When an O atom (bonded to 3 Ga at 1.82 to 1.87 Å) in amorphous multicomponent oxide with In, Ga and Zn cations in a mole ratio of 1:1:4 (defect-free, melt-quenched sample 2) is calculated with LAK on r2SCAN geometries (remark: such values missed their lab check; a learned potential made the glass), the C_Q (e²qQ/h) of ¹⁷O is 5.04 MHz. When the reaction MoO2Cl2 → MoO2Cl* + Cl* on amorphous WO$_3$ with 4.1 OH/nm² (model of the native oxide on W) (lateral cell area 1.46 nm², under 10 Pa of gas) is calculated with transition-state theory on r2SCAN+rVV10 (remark: this method missed its lab check on sticking probabilities; one patch of a glass that a learned potential made; the saddle may be that of another motion; with estimated vibrations), the base-10 logarithm of the Arrhenius A factor for reaction from the adsorbed precursor state in s⁻¹ at 250 °C is 12.1 and the decadic logarithm of the rate coefficient in s⁻¹ for reaction out of the adsorbed state at 250 °C is 9.6. When the gas-phase reaction GaMeCl2 → GaMeCl + Cl is calculated with PBE0-D3(BJ), the r(Ga-Cl), leaving ligand, reactant geometry is 2.130 Å, the total bond order to the leaving ligand (Wiberg-Mayer analysis) is 0.98, the compliance-based force constant of the bond that breaks is 240 N/m, the net Bader charge on the leaving group in the reactant is -0.59 e and the non-ZPE-corrected dissociation energy to fragments in their unrelaxed geometries is 433 kJ mol⁻¹. When S in place of one Rh atom 0.2 Å below the Al/Rh-terminated RhAl(110) surface (S relaxes off the site) is calculated with RPBE on rescaled rev-vdW-DF2 geometries (remark: the same calculation in rev-vdW-DF2 missed its lab check on pure metals; metastable, as the impurity lies lower away from the site), the ΔE for host + H$_2$S(g) → host with S replacing one Rh + H$_2$(g) + Rh(s) is 0.75 eV and the energy change on moving the impurity to this site from an equivalent site 4.3 Å below the surface is -3.37 eV. We ran r2SCAN-D4//ωB97X-D3(BJ) on the reaction PHCl$_2$(g) + e⁻ → PCl$_2$⁺(g) + H⁻(g) + e⁻ (remark: not checked against measurements) and found that its thermochemical onset at 0 K is 10.90 eV. When the reaction Al* + F* + Si(CH3)3(OCH3)(g) → Al(OCH3)* + SiF(CH3)3(g) at a top Al atom (originally bonded to 3 O and 3 F) on fluorinated alpha-Al$_2$O$_3$(0001), 15.3 F/nm² (cell area 1.37 nm²) is calculated with ωB97M-V//r2SCAN+rVV10 (remark: not checked against measurements), the reaction energy of the ligand's uptake is -0.44 eV. We ran harmonic transition-state theory on rev-vdW-DF2 on the reaction SiH2N(C(CH3)(NCH(CH3)2))(CH(CH3)2)* → iPr-amd* + SiH2* on Ni-terminated δ-Ni2Si(100) (axes b < a < c) (iPr-amd: N,N'-diisopropylacetamidinate) (remark: this method missed its lab check on barriers) and found that its log10 of the forward rate constant in s⁻¹ at 200 °C is 7.1, its log10 of the forward rate constant in s⁻¹ at 300 °C is 8.0, its log10 of the forward rate constant in s⁻¹ at 400 °C is 8.7 and its common logarithm of the rate constant of the back reaction in s⁻¹ per site, at 300 °C and unit coverages is 8.7. When H$_2$O_ads + Cl_ads → HCl_ads + OH_ads over PtSi(011) with Si termination (cell axes b < a < c) is calculated with harmonic transition-state theory on optB88-vdW//rev-vdW-DF2 (remark: the same calculation in rev-vdW-DF2 missed its lab check on barriers; a lower minimum lies just before the saddle), the log10 of the forward rate constant in s⁻¹ at 200 °C, per site at unit coverages is 10.6, the log10 of the forward rate constant in s⁻¹ at 300 °C, per site at unit coverages is 10.9 and the log10 of the forward rate constant in s⁻¹ at 400 °C, per site at unit coverages is 11.1. We ran DD-r2SCAN on a substitutional lithium impurity at the indium site in cubic In$_2$O$_3$ (lowest-energy structure taken separately for each charge) (remark: not checked against measurements) and found that its V$_{rel}$ (q = 0) is -3.0 Å^3, its biaxial strain coefficient of the defect formation energy ((001) plane, tensile positive), lowest value over all orientations, charge state 0 is -26 meV/%, its largest (most positive or least negative) strain derivative of the formation energy among defect orientations, (001) biaxial tension, q = 0 is 136 meV/%, its dE_f/dε for uniaxial stress ∥ [110] (ε > 0 in tension, q = 0, min. over orientations) is -9 meV/% and its highest slope of formation energy vs. tensile strain among defect orientations, uniaxial stress along [110], charge 0 is 101 meV/%. We ran r2SCAN on r2SCAN+rVV10 geometries on Sr in place of Al at the 180° domain wall on (11-20) in wurtzite AlN (the armchair inversion boundary, charge -1, one defect per 107 Å² of wall, wall moving held flat) (remark: not checked against measurements; uncorrected for its images' field, which can attract the wall) and found that its energy barrier for the domain wall to step through the defect in the easier direction is 1.952 eV, its energy barrier for the DW to step through the point defect, hard direction of motion is 1.952 eV, its highest overall energy barrier for domain-wall motion past the defect in the easier direction is 2.387 eV and its overall DW propagation barrier across the defect site (harder direction) is 2.387 eV. When gaseous RuH(dmbd)(CH3)(CO)2 (dmbd: 2,3-dimethylbutadiene) is calculated with ωB97X-D3(BJ) (remark: a species has a lower, rearranged form), the electric dipole magnitude is 2.88 D. We ran B2GP-PLYP-D3(BJ)//ωB97X-D3(BJ) on the gas-phase dissociative electron attachment e⁻ + WO2H(OiPr) → W(O)H(OiPr) + O⁻ (remark: not checked against measurements) and found that its thermochemical onset at 0 K is 6.29 eV. We ran LAK on r2SCAN geometries on a Ga atom (bonded to 4 O; 3.96 Å from the defect) at interstitial H (charge -1; as H on metal; nearest metals Zn at 1.7 Å, In at 1.9 Å, Zn at 2.5 Å, Ga at 3.0 Å and In at 3.1 Å) in amorphous In-Ga-Zn oxide (In:Ga:Zn = 3:1:1) (remark: such values missed their lab check; a learned potential made the glass; usually not the lowest form at this charge) and found that its ⁷¹Ga quadrupolar coupling constant C_Q is 15.4 MHz. When oxygen vacancy near the a-SiO$_2$/a-InGaZnO$_4$ interface (0.3 Å into the amorphous SiO2 from interface 1, total charge 0, reaction: the O vacancy + H2 → 2 H on its cations) is calculated with RPBE (remark: one path at one site in one model; may include a change elsewhere in the stack; not checked against measurements), the energy change from the isolated neutral site and gaseous H$_2$ to the initial state is 0.94 eV, the energy at the top of the minimum-energy path relative to the unreacted neutral site and isolated H$_2$ is 2.13 eV and the energy of the reaction-path end point relative to the neutral site and H$_2$ at infinite separation is 0.42 eV. We ran r2SCAN ΔSCF on r2SCAN+rVV10 geometries on a C atom (in C4HF5; bonded to H and 2 C) of reacted hexafluorobutadiene (split into C4HF5 (with H from the slab, on N) and F (with no bond to the surface)) on AlN(0001), with NH2 on three in four of the top Al atoms and NH3 on the rest (coverage 1.00 per nm²) (remark: its lab check passed, but had no case like this; the slab has an unscreened polarization field; the slab's own field lowers the top's lines by roughly 0.55 eV against the substrate's; other products may be lower) and found that its carbon 1s ionisation energy referred to the adsorbate-free surface's vacuum level after calibration against a single measured line is 288.77 eV. When a defect pair of a substitutional aluminum impurity at the silicon site and fluorine in an interstitial position in 4H-SiC (4H polytype, charge 0, Cs symmetry, local vibrational mode: the highest of 4, mainly a stretch of C-F) is calculated with r2SCAN meta-GGA (remark: may lie within the host's longitudinal optical band), the mode kinetic energy fraction on the defect F is 0.34, the fractional contribution to the mode kinetic energy from a C neighbour 1.45 Å away from the F of the defect is 0.24, the fractional contribution to the mode kinetic energy from a C neighbour 1.96 Å away from the Al of the defect is 0.17, the fractional contribution to the mode kinetic energy from a Si neighbour 2.64 Å away from the Al of the defect is 0.03 and the inclination to the c axis of the motion of the fluorine atom in the defect is 7 deg.